Calculated properties

At the r²SCAN+rVV10 level, Fm-3m SnTe(100) deposited on I4$_{1}$/amd ZrSiO$_{4}$(110) shows a work of separation W$_{sep}$ of 0.31 J m⁻², a closest atomic contact across the interface of 2.79 Å and an interface dipole of 0.04 eV.
At the r²SCAN+rVV10 level, Fd-3m LaMg2(111) on C2/c CaAl4O7(100) (remark: this method failed a lab check: work of separation) shows a work of separation W$_{sep}$ of 1.19 J m⁻².
According to r²SCAN+rVV10, Pm-3m SrZrO$_{3}$(100) deposited on Fm-3m CoO(100) has a work of separation W$_{sep}$ of 2.27 J m⁻², a closest atomic contact across the interface of 2.08 Å and an interface dipole of -0.75 eV.
According to r²SCAN+rVV10, Pbam Ti$_{9}$Se$_{2}$(010) deposited on P4$_{2}$/mnm IrO$_{2}$(100) has a work of separation W$_{sep}$ of 5.20 J m⁻², a closest atomic contact across the interface of 1.85 Å and a contact potential across the interface of -2.16 eV.
According to r²SCAN+rVV10, Os(0001) on LaScO3(100) (orthorhombic perovskite structure) (remark: this method failed a lab check: a work of adhesion's change between two substrates) has a work of separation W$_{sep}$ of 1.69 J m⁻², an adhesion energy W$_{ad}$ (capped at twice the metal's surface energy) of 1.69 J m⁻² and an equilibrium contact angle of 122 degrees.
At the r²SCAN+rVV10 level, Pnma Pt$_{2}$Ge$_{3}$(100) deposited on P4/nmm NaMgAs(101) (remark: this method failed a lab check: work of separation) shows a work of separation W$_{sep}$ of 1.23 J m⁻².
According to r²SCAN+rVV10, P6/mmm YCu$_{5}$(10-10) deposited on Pbca HfO$_{2}$(010) (remark: this method failed a lab check: work of separation) has a work of separation W$_{sep}$ of 1.92 J m⁻².
At the r²SCAN+rVV10 level, Pm-3m SrTiO$_{3}$(110) deposited on R-3c PrAlO$_{3}$(10-14) shows a work of separation W$_{sep}$ of 3.36 J m⁻², a closest atomic contact across the interface of 1.88 Å and an interface dipole of -0.27 eV.